hydroxylated w-ZnO(10-10), 3.0 OH_t + 3.0 OH_b + 3.0 H2O per nm², Mo atom (in ClMoO2; bonded to 2 O and Cl, and to O of the surface) of reacted MoO2Cl2 (split into ClHMoO3 (with OH from the slab, with no bond to the surface) and Cl (on Zn)), coverage 0.75 × 10¹⁴ cm⁻²
functional: HSE06 ΔSCF on r2SCAN+rVV10 geometries
remark: its lab check passed, but had no case like this; its calibration, in a metal, may not carry over; other products may be lower; less sure, as electrons probably drifted into a level that the hole pulls down; functionals disagree widely; less sure for a transition metal in a compound
core-level Mo 3d5/2 binding energy (from the vacuum level of the adsorbate-free surface, calibrated to one measured line): 238.17 eV

Mo(110) slab with a p(2×1) array of O adatoms in threefold-coordinated hollows (½ monolayer), surface Mo atom (bonded to O and 10 Mo, and to C and O of the adsorbate; 1.1 Å below the adsorbate-free surface's top heavy atom; one of 3 alike) beside intact adsorbed tricarbonyl(1,3-cyclohexadiene)ruthenium, coverage 0.89 × 10¹⁴ cm⁻²
functional: r2SCAN ΔSCF on r2SCAN+rVV10 geometries
remark: its lab check passed, but had no case like this; a bond of the surface opens
core-level Mo 3d5/2 binding energy (from the Fermi level, calibrated to one measured line): 228.16 eV
core-level Mo 3d5/2 binding-energy shift (relative to the substrate's own line): 0.26 eV
initial-state part of the Mo 3d5/2 shift (relative to the substrate's own line): 0.35 eV
final-state (screening) part of the Mo 3d5/2 shift (relative to the substrate's own line): -0.09 eV